* orthorhombic Mg2Hf3Zr2 in Cmmm: r2SCAN Hf 5d projected DOS at the Fermi level (states/eV per Hf atom) 0.86, Zr 4d projected DOS at the Fermi level (states/eV per Zr atom) 0.82
* orthorhombic SrNi2In3 in Cmcm: r2SCAN 3d-projected electron count per Ni site in the occupied bands 8.9, mean energy of the filled nickel 3d states measured from the Fermi level -1.64 eV, 5s-projected electron count per In site in the occupied bands 1.2, mean energy of the filled indium 5s states measured from the Fermi level -5.99 eV, 5p-projected electron count per In site in the occupied bands 2.5, mean energy of the filled indium 5p states measured from the Fermi level -2.93 eV
* orthorhombic Ba2Mg3In5 in Ibam: r2SCAN dNN(Mg–In) 2.87 Å, In–In nearest-neighbor distance 2.96 Å, dNN(Ba–In) 3.70 Å
* orthorhombic NbNi3Au2 in Cmmm: r2SCAN bulk resistivity times mean free path along the axis where the product is largest 35.6 ×10⁻¹⁶ Ω m²
* trigonal Cs2PuF6 in P-3m1: r2SCAN total magnetic moment per atom 0.44 μ_B/atom
* tetragonal ScCu2Au in I4/mmm: r2SCAN lightness in the CIE L*a*b* color space 75, CIELAB a* -2, CIELAB b* 5, CIELAB chroma C* 5
* hexagonal YRh6Sb4 in P-6m2: r2SCAN 5p-projected electron count per Sb site in the occupied bands 3.2, mean energy of the filled antimony 5p states measured from the Fermi level -4.58 eV
* orthorhombic Pb2NiPaS5 in Cmc2_1: r2SCAN mean atoms-in-molecules (AIM) basin volume for Pb 24.6 Å³, mean atoms-in-molecules (AIM) basin volume for Ni 12.8 Å³, mean atoms-in-molecules (AIM) basin volume for Pa 18.8 Å³, mean atoms-in-molecules (AIM) basin volume for S 26.6 Å³
* tetragonal Rb2TcBr4Cl2 in I4/mmm: r2SCAN+rVV10 shifted to the HSE06 gap theoretical absorption onset energy minus bandgap 0.26 eV, direct absorption edge (α = 10 μm⁻¹) 2.99 eV, direct absorption coefficient at 589 nm 0.00 per μm, maximum theoretical PV efficiency for a 0.5-micrometer-thick absorber (direct absorption only) 4.9 %
* La5Sn2Te2 in Cmce: r2SCAN+rVV10 stiffness matrix element C11 92.5 GPa, stiffness matrix element C12 28.0 GPa, stiffness matrix element C13 32.2 GPa, stiffness matrix element C22 103 GPa, stiffness matrix element C23 32.5 GPa, stiffness matrix element C33 101 GPa
* cubic CsNa4Cu3F12 in Im-3: r2SCAN stiffness matrix element C11 79.0 GPa, stiffness matrix element C12 28.6 GPa, stiffness matrix element C44 15.8 GPa
* triclinic C12H20N14Ni in P-1: r2SCAN+rVV10 stiffness matrix element C24 10.7 GPa, stiffness matrix element C25 -4.6 GPa, stiffness matrix element C26 -3.3 GPa, stiffness matrix element C34 2.6 GPa, stiffness matrix element C35 3.8 GPa, stiffness matrix element C36 0.5 GPa